orthorhombic BaV2O5(SeO3) (Pnma, No. 62), gap: HSE06
functional: the Bethe-Salpeter equation (on r2SCAN's bands, from HSE06's gap)
photon energy of the first bright exciton (counted from HSE06's gap): 2.22 eV